r²SCAN predicts that Sr2CuO2Br(0001) [R-3m, #166] has an ionization potential of 5.9 eV.
r2SCAN+rVV10 gives Ba2AuO2I(10-14) [R-3m, #166] an ionization potential of 4.4 eV.